Computed values

amorphous-phase InGaZnO₄, Zn atom (bonded to 4 O; 2.57 Å from the defect) at interstitial H (charge -1; as a hydroxyl; nearest metals Zn at 2.3 Å, Zn at 2.5 Å, Zn at 2.6 Å, In at 2.7 Å and Ga at 3.3 Å) by r2SCAN meta-GGA (remark: not checked against measurements; a learned potential made the glass; it may ionize in a larger cell; metals trap two of the electrons, and in HSE06 such forms are almost never as stable as charge +1; without the cell's charged background, about 0.2 eV higher per unit of positive charge; with the core hole its sign may differ) -> initial-state Zn 1s binding-energy shift (relative to its element's mean in the defect-free film) -0.21 eV, initial-state Zn 1s binding-energy shift (relative to the same atom without the defect) 0.32 eV
amorphous Ga-Zn mixed oxide with a molar Ga-to-Zn ratio of 1:5, Zn atom (bonded to 4 O; 2.62 Å from the defect) at interstitial H (charge +1; as a hydroxyl; nearest metals Zn at 2.4 Å, Zn at 2.5 Å, Zn at 2.5 Å, Zn at 2.6 Å and Zn at 2.6 Å) by r2SCAN meta-GGA (remark: not checked against measurements; a learned potential made the glass; without the cell's charged background, about 0.2 eV higher per unit of positive charge; with the core hole its sign may differ) -> initial-state Zn 1s binding-energy shift (relative to its element's mean in the defect-free film) -0.17 eV, initial-state Zn 1s binding-energy shift (relative to the same atom without the defect) 0.12 eV
amorphous InGaZnO_x (In/Ga/Zn molar ratio 2/1/3), Zn atom (bonded to 4 O; 3.88 Å from the defect) at an O vacancy holding one H (charge +1; as H on metal; the missing O was bonded to 1 In, 1 Ga and 2 Zn; nearest metals Ga at 1.8 Å, Zn at 2.0 Å, Zn at 2.4 Å, In at 2.6 Å and Zn at 3.5 Å) by r2SCAN meta-GGA (remark: not checked against measurements; a learned potential made the glass; without the cell's charged background, about 0.2 eV higher per unit of positive charge; with the core hole its sign may differ) -> initial-state Zn 1s binding-energy shift (relative to its element's mean in the defect-free film) 0.34 eV, initial-state Zn 1s binding-energy shift (relative to the same atom without the defect) 0.31 eV
amorphous In-Zn oxide (In:Zn = 1:3), Zn atom (bonded to 4 O; 2.24 Å from the defect) at an O vacancy (charge 0; the missing O was bonded to 1 In and 3 Zn; nearest metals Zn at 1.7 Å, In at 1.9 Å, Zn at 1.9 Å, Zn at 2.2 Å and Zn at 3.0 Å) by r2SCAN meta-GGA (remark: not checked against measurements; a learned potential made the glass; it may ionize in a larger cell; with the core hole its sign may differ) -> initial-state Zn 1s binding-energy shift (relative to its element's mean in the defect-free film) 0.14 eV, initial-state Zn 1s binding-energy shift (relative to the same atom without the defect) -0.16 eV
amorphous InGaZnO_x (In/Ga/Zn molar ratio 1/1/2), Zn atom (bonded to 4 O; 2.65 Å from the defect) at interstitial H (charge -1; as H on metal; nearest metals Zn at 1.7 Å, Zn at 1.7 Å, Zn at 2.7 Å, In at 2.9 Å and Zn at 3.0 Å) by r2SCAN meta-GGA (remark: not checked against measurements; a learned potential made the glass; usually not the lowest form at this charge; without the cell's charged background, about 0.2 eV higher per unit of positive charge; with the core hole its sign may differ) -> initial-state Zn 1s binding-energy shift (relative to its element's mean in the defect-free film) -0.08 eV, initial-state Zn 1s binding-energy shift (relative to the same atom without the defect) -0.02 eV
amorphous In-Zn oxide (In:Zn = 1:1), Zn atom (bonded to 4 O; 3.48 Å from the defect) at an O vacancy holding two H (charge 0; as two H on metals; the missing O was bonded to 3 In and 1 Zn; nearest metals Zn at 1.9 Å, In at 2.1 Å, In at 2.2 Å, In at 2.7 Å and Zn at 3.2 Å) by r2SCAN meta-GGA (remark: not checked against measurements; a learned potential made the glass; with the core hole its sign may differ) -> initial-state Zn 1s binding-energy shift (relative to its element's mean in the defect-free film) -0.23 eV, initial-state Zn 1s binding-energy shift (relative to the same atom without the defect) 0.04 eV
amorphous In-Ga-Zn oxide (In:Ga:Zn = 4:2:3), Zn atom (bonded to 4 O; 2.44 Å from the defect) at interstitial H (charge +1; as a hydroxyl; nearest metals Zn at 2.3 Å, Zn at 2.4 Å, Zn at 2.4 Å, In at 2.5 Å and Ga at 3.0 Å) by r2SCAN meta-GGA (remark: not checked against measurements; a learned potential made the glass; without the cell's charged background, about 0.2 eV higher per unit of positive charge; with the core hole its sign may differ) -> initial-state Zn 1s binding-energy shift (relative to its element's mean in the defect-free film) 0.44 eV, initial-state Zn 1s binding-energy shift (relative to the same atom without the defect) 0.16 eV